amorphous phase of InGaZnO4 (3 K/ps quench), O atom (bonded to 1 In and 3 Zn; 3.36 Å from the defect) at an O vacancy holding two H (charge +2; as one H on metal and a hydroxyl; the missing O was bonded to 3 In and 1 Zn; nearest metals In at 2.1 Å, In at 2.1 Å, In at 2.6 Å, Zn at 2.7 Å and Ga at 3.2 Å) by HSE06 on r2SCAN geometries (remark: such values missed their lab check; a learned potential made the glass) -> quadrupole coupling C_Q of ¹⁷O -1.82 MHz
amorphous-phase Ga2O3, O atom (bonded to 3 Ga; 3.47 Å from the defect) at interstitial H (charge -1; as a hydroxyl; nearest metals Ga at 2.6 Å, Ga at 2.6 Å, Ga at 2.8 Å, Ga at 2.8 Å and Ga at 2.9 Å) by r2SCAN (remark: such values missed their lab check; a learned potential made the glass; metals trap two of the electrons, and in HSE06 such forms are almost never as stable as charge +1) -> quadrupole coupling C_Q of ¹⁷O 5.76 MHz, field-gradient asymmetry η 0.39
a-In-Zn-O (cation ratio In:Zn = 1:1), O atom (bonded to 1 In and 3 Zn; 2.56 Å from the defect) at interstitial H (charge -1; as H on metal; nearest metals Zn at 1.8 Å, In at 1.9 Å, Zn at 2.0 Å, Zn at 3.0 Å and In at 3.1 Å) by r2SCAN (remark: such values missed their lab check; a learned potential made the glass; it may ionize in a larger cell; usually not the lowest form at this charge; the sign means little, as η is near 1) -> quadrupole coupling C_Q of ¹⁷O -1.86 MHz, field-gradient asymmetry η 0.93
a-Ga-Zn-O (cation ratio Ga:Zn = 1:2), O atom (bonded to 2 Ga and 2 Zn; 3.45 Å from the defect) at interstitial H (charge -1; as a hydroxyl; nearest metals Zn at 2.3 Å, Zn at 2.4 Å, Ga at 2.6 Å, Ga at 2.6 Å and Ga at 2.9 Å) by HSE06 on r2SCAN geometries (remark: such values missed their lab check; a learned potential made the glass; metals trap two of the electrons, and in HSE06 such forms are almost never as stable as charge +1; the sign means little, as η is near 1) -> quadrupole coupling C_Q of ¹⁷O 2.56 MHz